## Mn4Ni5PdCu2 (I4mm)
N12 results
remark: doubtful: it includes the strain energy of another functional's geometry
formation energy: 0.03 eV/atom